Task: estimate the transition-state theory on HSE06-D3(BJ)//r²SCAN+rVV10 result for the reaction GeH4(g) → GeH3* + H* (dissociative adsorption) at the two atoms of the upper terrace's last dimer (bare Si and bare Si) on otherwise hydrogen-terminated Si(001) 2x1 surface with rebonded SB-type steps (periodic surface cell, 4.73 nm²) (remark: r2SCAN+rVV10 missed its lab check on barriers).
Answer: log10 of the reaction rate per free site in s⁻¹ from the gas at 1 Torr and 400 °C 2.7, log10 of the reaction rate per free site in s⁻¹ from the gas at 1 Torr and 600 °C 2.8, log10 of the reaction rate per free site in s⁻¹ from the gas at 1 Torr and 800 °C 2.9, log10 of the reaction rate per free site in s⁻¹ from the gas at 1 Torr and 1000 °C 3.0, log₁₀ of the first-order rate constant for reaction from the adsorbed state, in s⁻¹, at 400 °C 10.3 and log₁₀ of the first-order rate constant for reaction from the adsorbed state, in s⁻¹, at 600 °C 10.7

Q: What does transition-state theory on ωB97M-V//r²SCAN+rVV10 with a CCSD(T) cluster correction give for the etch step (*NH)2(*O)SiF + CH3F(g) → (*NH)(*O)SiF2 + *NH(CH3) (CH3F breaking the Si-N back bond; NH in place of two of the site's O neighbours) on α-cristobalite SiO₂(101) with 4.9 ≡Si-OH per nm² (one OH per surface Si bearing it) (1.63 nm^2 surface supercell) (remark: r2SCAN+rVV10 missed its lab check on barriers; a lower path may exist)?
A: The log10 of the reaction rate per free site (s⁻¹) from the gas at 1 Torr and 25 °C is -46.3, the log10 of the reaction rate per free site (s⁻¹) from the gas at 1 Torr and 250 °C is -25.8, the log10 of the reaction rate per free site (s⁻¹) from the gas at 1 Torr and 600 °C is -14.7, the log10 of the first-order rate constant in s⁻¹ for reaction of the adsorbed reactant at 25 °C is -43.6, the log10 of the first-order rate constant in s⁻¹ for reaction of the adsorbed reactant at 250 °C is -20.2 and the log10 of the first-order rate constant in s⁻¹ for reaction of the adsorbed reactant at 600 °C is -7.7.